First-principles data

crystal  space group  functional  remark  energy of mixing from Be2CuGaSe4 and Zn2CuGaSe4 in the I-42m structure [meV/atom]
BeZnCuGaSe4  I-4  DFT (LDA)  doubtful: it includes the strain energy of another functional's geometry  -3.092